{"compound": "InN (indium nitride)", "system": "lead atom occupying an indium lattice site", "method": "r2SCAN with HSE06 band edges", "remark": "a further charge may be stable; this method missed its lab check", "highest stable charge [e]": 1, "lowest stable charge [e]": 0.00}
{"compound": "gas-phase reaction Al(C₂H₅)₂F + HF → Al(C₂H₅)F₂ + C₂H₆", "method": "CCSD(T)//ωB97X-D3(BJ)", "reaction enthalpy at 298 K [kJ/mol]": -197.1}
{"compound": "Rh(EtCp)(CO)2 adsorbed on Rh(111) precovered with 5.7 NH per nm²", "system": "1.57 nm² of surface per periodic cell", "method": "RPBE//rev-vdW-DF2", "remark": "the same calculation in rev-vdW-DF2 missed its lab check on clean surfaces", "adsorption energy (negative if bound) [eV]": -0.15}
{"compound": "aqueous cleavage of the Ge-Ge bond of GeH3-GeH3 (a cluster model of germanium) by water (helped by H3PO4)", "system": "3 additional explicit waters, etchant concentration 1 mol/L, direct mechanism with no adduct formation, alternative to the lowest-energy path located", "method": "ωB97M-V/SMD//B3LYP-D4", "remark": "this method missed its lab check; ωB97M-V's barriers for Ge and SiGe are far above those from measured etch rates", "Gibbs energy barrier at 25 °C (largest rise from the reactants or any minimum reached first) [kJ/mol]": 183.7}
{"compound": "reduced-density amorphous InGaZnO₄ (ρ = 5.53 g cm⁻³)", "system": "Zn atom (bonded to 5 O; 2.22 Å from the defect) at an O vacancy with one H 4.3 Å away (charge +1; as H on metal; the missing O was bonded to 3 Ga and 1 Zn; the metals nearest to the vacant site are Ga at 2.1 Å, Zn at 2.2 Å, Ga at 2.4 Å, Ga at 2.5 Å and Ga at 3.1 Å)", "method": "r2SCAN meta-GGA", "remark": "such values missed their lab check; a learned potential made the glass; the structure isn't a minimum in HSE06", "quadrupole coupling C_Q of ⁶⁷Zn [MHz]": 24.3, "field-gradient asymmetry η": 0.81}
{"compound": "t-phase HfO₂ (P42/nmc) doped with 3.12% La (cation-site basis) and 1.56% H (anion-site basis)", "system": "0 GPa, Hf₃₁LaO₆₃H quasirandom supercell, single configuration", "method": "DFT-LDA", "remark": "not checked against measurements", "shortest edge of the pseudocubic cell [Å]": 5.022, "middle edge of the pseudocubic cell [Å]": 5.022, "longest edge of the pseudocubic cell [Å]": 5.115}
{"compound": "SiH₃SiH₂SiH₂* fragmentation step giving SiH₃SiH₂* + SiH₂* on a Ti₅Si₃(0001) slab with an Si/Ti mixed termination", "method": "rev-vdW-DF2", "remark": "not checked against measurements; the program warned about an electronic state; an adsorbate has partly split", "reaction energy (each species adsorbed separately) [eV]": -0.80}
{"compound": "γ-InSe:Zn (R3m) with 3.12% of In replaced by Zn (5.3 × 10^20 cm^-3)", "system": "bulk layered crystal, periodic array of neutral dopants, site beside 3 Se and 1 In (in its layer's lower half, along z), at the undoped r2SCAN+rVV10 lattice, site symmetry 3m", "method": "r2SCAN+rVV10", "remark": "not checked against measurements; another form is close in energy, and other methods may prefer it", "mean nearest-neighbor distance of Zn [Å]": 2.518, "shortest nearest-neighbor distance of Zn [Å]": 2.475, "longest nearest-neighbor distance of Zn [Å]": 2.649, "displacement of Zn from the lattice site [Å]": 0.16, "mean nearest-neighbor distance of the replaced atom in the undoped host [Å]": 2.680, "mean linear lattice strain if the cell were freed [%]": -0.344}
{"compound": "cubic SiC (silicon carbide)", "space_group": "F-43m", "system": "C interstitial at the Si-core 90° Shockley partial dislocation, Burgers vector 1/6⟨112⟩, line along ⟨110⟩, glide plane (111), core structure: glide set, with the double-period reconstruction, one defect per 12.3 Å of line", "method": "dielectric-dependent r2SCAN hybrid on r2SCAN geometries", "remark": "the same calculation in r2SCAN missed its lab check in Si", "binding energy to the dislocation (positive if they attract, charge +1) [eV]": 3.93}
{"compound": "a-InZnO (In:Zn = 2:1)", "system": "O atom (neighbours In at 2.07 Å (which has 6 O), In at 2.09 Å (5 O), In at 2.11 Å (6 O)), defect-free, melt-quenched sample 2, broadened by 1 eV, energy scale aligned to the experimental peak of ZnO", "method": "LAK with a full core hole on r2SCAN geometries", "remark": "such values missed their lab check; a learned potential made the glass", "onset of the O K-edge absorption (where the cross-section reaches 0.25 Mb) [eV]": 531.11, "centroid of the O K-edge absorption (over 528 to 548 eV) [eV]": 538.40, "peak energy of the O K-edge absorption (1st of 4 peaks) [eV]": 533.0, "peak energy of the O K-edge absorption (2nd of 4 peaks) [eV]": 536.0, "peak energy of the O K-edge absorption (3rd of 4 peaks) [eV]": 539.3, "peak energy of the O K-edge absorption (4th of 4 peaks) [eV]": 541.1}
{"compound": "the reaction Ru(cymene)(tmm)* → Ru(tmm)* + cymene* on Ru(0001) precovered with 3.8 NH per nm²", "system": "1.59 nm² cell, cymene: p-cymene, tmm: trimethylenemethane", "method": "RPBE//rev-vdW-DF2", "remark": "the path may rise further; only an estimate, as no saddle converged; the reactant is unbound in this method, so this means little", "activation barrier from the adsorbed reactant [eV]": 0.90}
{"compound": "baddeleyite-type hafnium oxide", "system": "defect pair of the copper interstitial and an yttrium atom occupying a hafnium lattice site, net charge -2 e", "method": "r2SCAN meta-GGA", "remark": "such values missed their lab check", "initial-state O 1s binding-energy shift from the perfect crystal (one atom 3.5 Å from the defect's centre) [eV]": -0.68, "initial-state O 1s binding-energy shift from the perfect crystal (one atom 3.6 Å from the defect's centre) [eV]": -0.50, "initial-state O 1s binding-energy shift from the perfect crystal (one atom 3.7 Å from the defect's centre) [eV]": -0.36, "initial-state O 1s binding-energy shift from the perfect crystal (one atom 4.2 Å from the defect's centre) [eV]": -0.26, "initial-state O 1s binding-energy shift from the perfect crystal (one atom 4.6 Å from the defect's centre) [eV]": -0.61}
{"compound": "amorphous In-Ga oxide (In:Ga = 1:2)", "system": "O atom (bonded to 2 In and 2 Ga at 1.89 to 2.39 Å), defect-free, quenched sample 5", "method": "r2SCAN with semicore states", "remark": "such values missed their lab check; a learned potential made the glass", "quadrupole coupling C_Q of ¹⁷O [MHz]": -2.24}
{"compound": "a-GaZnO (Ga:Zn = 1:1)", "system": "14 O atoms (those within 4 Å of the defect) at an O vacancy (charge +2; the missing O was bonded to 1 Ga and 3 Zn; nearest metals Ga at 2.1 Å, Zn at 2.2 Å, Zn at 2.3 Å, Zn at 2.4 Å and Zn at 3.7 Å)", "method": "r2SCAN meta-GGA", "remark": "not checked against measurements; a learned potential made the glass; without the cell's charged background, about 0.2 eV higher per unit of positive charge", "mean initial-state O 1s binding-energy shift (relative to the same atoms without the defect) [eV]": 0.45}
{"compound": "wurtzite GaN", "space_group": "P63mc", "system": "Be on Ga's site, charge -1", "method": "r2SCAN + T-matrix", "remark": "not checked against measurements; the defect's scattering is probably a little low; a charged defect's resonance can depend on the cell's size", "lowest resonant phonon-scattering frequency (sharp or broad, from the scattering phase shifts) [THz]": 7.8}
{"compound": "gaseous InMe(nBu)", "system": "name: butyl(methyl)indium", "method": "G0W0@ωB97X-D3(BJ)//ωB97X-D3(BJ)", "remark": "not checked against measurements", "binding energy of occupied level 13 (counted from the highest, with levels of like energy grouped) [eV]": 18.7, "binding energy of occupied level 14 (counted from the highest, with levels of like energy grouped) [eV]": 20.7, "binding energy of occupied level 15 (counted from the highest, with levels of like energy grouped) [eV]": 21.3, "binding energy of occupied level 16 (counted from the highest, with levels of like energy grouped) [eV]": 22.9, "binding energy of occupied level 17 (counted from the highest, with levels of like energy grouped) [eV]": 23.6, "binding energy of occupied level 18 (counted from the highest, with levels of like energy grouped) [eV]": 23.7}
{"compound": "AlN (P63mc) with Te on 6.25% of the N sites (3.0×10²¹ cm⁻³)", "system": "periodic array of neutral dopants, at the undoped r2SCAN lattice, no spin-orbit coupling", "method": "HSE06 on r2SCAN geometries", "remark": "not checked against measurements; the structure may be peculiar to so small a cell", "theoretical mean energy of the lowest minority-spin impurity band in the gap (above the valence band edge) [eV]": 0.23, "theoretical bottom of the lowest minority-spin impurity band in the gap (above the valence band edge) [eV]": -0.05, "theoretical top of the lowest minority-spin impurity band in the gap (above the valence band edge) [eV]": 1.43, "filling of the lowest minority-spin impurity band in the gap [%]": 100, "share on Te of the lowest minority-spin impurity band in the gap [%]": 45, "share on Te's neighbors of the lowest minority-spin impurity band in the gap [%]": 8}
{"compound": "O interstitial defect near the Al₂O₃–GaN(0001) interface", "system": "0.2 Å into the amorphous Al2O3 from interface 2, the N face, (000-1), of GaN against Al2O3, bonded to 3 Al at charge 0, bonded to 4 Al at charge -2, Fermi level at the VBM of GaN, against O2 molecules", "method": "r2SCAN meta-GGA", "remark": "one site in one model; its depth differs with its charge; not checked against measurements", "formation energy (charge -2) [eV]": 2.52}
{"compound": "P-3m1 HfS₂ doped with 3.1×10^20 cm^-3 Br on S sites (1.04% substitution)", "system": "layered bulk, periodic dopants (q = 0), undoped r2SCAN+rVV10 cell, w/o SOC", "method": "r2SCAN on r2SCAN+rVV10 geometries", "remark": "not checked against measurements", "Fermi level above the conduction band edge (undoped host with as many electrons in rigid bands) [eV]": 0.075, "density of states at the Fermi level (undoped host with as many electrons in rigid bands) [per eV per cm³]": 6.8e+21}
{"compound": "rutile GeO2", "space_group": "P42/mnm", "system": "Ga on Ge's site next to interstitial H, in its lowest form at each charge", "method": "HSE06 hybrid DFT", "remark": "not checked against measurements", "change in formation energy at a hydrostatic volume change of -1.5% (charge 0) [meV]": 121, "change in formation energy at a hydrostatic volume change of +1.5% (charge 0) [meV]": -119, "change in formation energy at -2% biaxial strain in the (001) plane (charge 0) [meV]": 226, "change in formation energy at +2% biaxial strain in the (001) plane (charge 0) [meV]": -212, "change in formation energy at -1% strain under uniaxial stress along [100] in the most favourable orientation (charge 0) [meV]": -7, "change in formation energy at +1% strain under uniaxial stress along [100] in the most favourable orientation (charge 0) [meV]": -65}
{"compound": "threefold-coordinated Si atom bonded to two Si and one O, close to the HfSiO₄/Si(001) interface", "system": "0.7 Å into the Si from interface 1, the upper (001) face of Si against HfSiO4, total charge 0, reaction: Si-H → bare Si + H in a nearby bond", "method": "r2SCAN + harmonic transition-state theory", "remark": "one path at one site in one model; only H's modes are counted; no tunnelling; the same calculation in HSE06 missed its lab check", "kinetic isotope effect on the forward rate, hydrogen over deuterium (at 125 °C)": 1.8, "kinetic isotope effect on the forward rate, hydrogen over deuterium (at 400 °C)": 1.6, "kinetic isotope effect on the reverse rate, hydrogen over deuterium (at 125 °C)": 1.7, "kinetic isotope effect on the reverse rate, hydrogen over deuterium (at 400 °C)": 1.5}
{"compound": "YAl3N4", "space_group": "Cm", "system": "Pd on Y's site, an ordered alloy", "method": "r2SCAN meta-GGA", "remark": "the spin is unsure", "local moment on the Pd atom (charge -1, in its PAW sphere) [μB]": 0.97, "local moment on the Pd atom (charge -2, in its PAW sphere) [μB]": 0.47}
{"compound": "HfZrO₄ (HZO)", "space_group": "Pc", "system": "defect pair of the hydrogen interstitial and a fluorine atom occupying an oxygen lattice site, O site, CN = 1 Hf + 2 Zr, ⟨d⟩ = 2.11 Å, M = 0 μB (q = 0) and 1 μB (q = -1)", "method": "DD-r2SCAN", "remark": "one charge is never the lowest (negative U); such values missed their lab check", "vertical photoionization energy (electron release from charge -1) [eV]": 1.71}
{"compound": "hydroxylated hexagonal La₂O₃(0001) surface at a coverage of 10.0 OH nm⁻²", "system": "surface O atom (bonded to H and 2 La, and to Zr of the adsorbate; level with the adsorbate-free surface's top heavy atom) beside the adsorbed product of the step O-H* + O-Zr(NEtMe)3* → (O)2Zr(NEtMe)2* + HNEtMe (earlier: Zr(NEtMe)4 binds at O-H and loses NEtMe as HNEtMe), surface coverage 0.83 nm⁻²", "method": "PBEsol ΔSCF on r2SCAN+rVV10 geometries", "remark": "its lab check passed, but had no case like this; one of several forms of this termination; the surface is metastable, as it has a lower form; the product may have lower forms; a little less sure, as it converged slowly", "core-level O 1s binding energy (from the vacuum level of the adsorbate-free surface, calibrated to one measured line) [eV]": 534.80}
{"compound": "Ag substituted at the Ru position in non-crystalline Ru₇₂B₂₈", "system": "site-averaged", "method": "PBEsol on r2SCAN geometries", "remark": "the same calculation in r2SCAN missed its lab check; a learned potential made the glass; some hops differ from the host atom's; only 2 sites gave a value; sites were chosen for an easy hop of the host's atom", "activation energy of the vacancy hop relative to Ru's own (barrier difference less binding) [eV]": -0.91}
{"compound": "fluorine interstitial defect in amorphous In-Ga-Zn oxide of metal composition In:Ga:Zn = 10:1:1", "system": "site-averaged", "method": "DD-PBE0 + transition-state theory with r2SCAN prefactors", "remark": "a learned potential made the glass; not checked against measurements; a lower hop is often missed; one hop doesn't show how mobile it is", "log10 of the lowest-barrier hop's rate per second (charge -1, F moves to another place, at 100 °C)": -2.7, "log10 of the lowest-barrier hop's rate per second (charge -1, F moves to another place, at 250 °C)": 1.8, "log10 of the lowest-barrier hop's rate per second (charge -1, F moves to another place, at 400 °C)": 4.3}
{"compound": "Cl/NH-terminated β-Si₃N₄(0001) (6.0 Cl/nm², 6.0 NH/nm²)", "system": "etch step Cl2(g) → Cl (near the surface, with no covalent bond to it) + Cl (on the site's own Si), with the surface's Si-Cl parted, which frees Cl, where Cl isn't free, but shares its unpaired electron with Cl, 2.6 Å away (the first reaction of Cl2 near the Si-N back bond (to *N) of (*N)2(*NH)SiCl), simulation cell with a 1.50 nm² cross-section parallel to the surface", "method": "transition-state theory on HSE06-D3(BJ)//r2SCAN+rVV10", "remark": "r2SCAN+rVV10 missed its lab check on barriers; a spin crossing wasn't calculated; another bond may react more easily; its electronic state is in doubt", "log10 of the rate of crossing the barrier in s⁻¹ (from the gas at 1 Torr, per free site, 25 °C)": -52.0, "log10 of the rate of crossing the barrier in s⁻¹ (from the gas at 1 Torr, per free site, 250 °C)": -28.5, "log10 of the rate of crossing the barrier in s⁻¹ (from the gas at 1 Torr, per free site, 600 °C)": -15.8, "log10 of the rate constant of crossing the barrier in s⁻¹ (from the adsorbed state, 25 °C)": -46.0, "log10 of the rate constant of crossing the barrier in s⁻¹ (from the adsorbed state, 250 °C)": -21.2}
{"compound": "a Ga vacancy near the interface of Al2SiO5 on GaN(0001)", "system": "6.1 Å into the GaN from interface 1, the Ga face, (0001), of GaN against Al2SiO5, at a site bonded to 4 N", "method": "r2SCAN meta-GGA", "remark": "one site in one model; the defect moves or rebonds away from this site; the same calculation in HSE06 missed its lab check", "transition level above valence band of GaN (+2/0) [eV]": 0.36}
{"compound": "hydroxylated wurtzite ZnO(0001) (5.6 bridging OH/nm²)", "system": "surface Zn atom (bonded to 3 O, and to S of the adsorbate; 1.3 Å below the adsorbate-free surface's top heavy atom) beside intact adsorbed EtSH, surface coverage 0.92 nm⁻²", "method": "r2SCAN+rVV10", "remark": "the slab has an unscreened polarization field; at best metastable, as a reacted form is lower; a bond of the surface opens", "shortest bond length Zn-O [Å]": 1.93, "longest bond length Zn-O [Å]": 1.97, "bond length Zn-S (to the adsorbate) [Å]": 2.44}
{"compound": "monoclinic gallium oxide", "system": "defect pair of a vacancy on the oxygen sublattice and a zinc atom occupying a gallium lattice site, charge 0, spin 1/2, on the O site with 3 Ga at a mean 1.91 Å and the Ga site with 6 O at a mean 2.00 Å, about C1 symmetry, nucleus: Zn with 5 O at 1.96 to 2.16 Å, part of the defect, 3.38 Å from the atom with the most spin", "method": "r2SCAN on HSE06 geometries", "remark": "this charge is never the stable one", "quadrupole coupling eQVzz/h of ⁶⁷Zn [MHz]": 28.8, "net spin on the atom (in its Voronoi cell) [electrons]": 0.059}
{"compound": "the reaction Mo((CH3)3CN)2* → Mo((CH3)3CN)* + (CH3)3CN* on Mo/N-terminated β-Mo2N(001)", "method": "RPBE//rev-vdW-DF2", "remark": "this method puts whole depositions too far uphill; the program warned about an electronic state", "reaction energy (each species adsorbed separately) [eV]": 1.34}
{"compound": "monoclinic zirconia", "space_group": "P2₁/c", "system": "defect pair of a tantalum atom occupying a zirconium lattice site and a calcium atom occupying a zirconium lattice site, charge 0, spin 1/2, about C1 symmetry, nucleus: O with 2 Zr at 2.13 to 2.22 Å and 1 Ca at 2.28 Å, with the most spin", "method": "r2SCAN on HSE06 geometries", "remark": "this charge is never the stable one; in a test radical the isotropic part was over 25% off the all-electron value", "isotropic ¹⁷O hyperfine coupling a [MHz]": -84.4, "axial ¹⁷O hyperfine coupling b (A∥ = a + 2b) [MHz]": -112}